First-principles data

Formula	Space group	Case	Theory	Meta-GGA (r2SCAN) adsorption energy for *S [eV]
C15 MgCu$_2$	-	-	DFT (r2SCAN)	-2.317
Ca2Pd12Ge7	P-6	(0001) surface, slab: large	DFT (r2SCAN)	-1.362